DFT results

[DD-RSH-CAM] orthorhombic Si2CN4 (space group Aea2, No. 41), La_Si (remark: this charge state isn't settled): minimum La–N interatomic distance in charge state -1 = 2.32 Å, La off-site displacement, q = -1 = 0.95 Å, minimum La–N interatomic distance in charge state -3 = 2.19 Å, La off-site displacement, q = -3 = 0.96 Å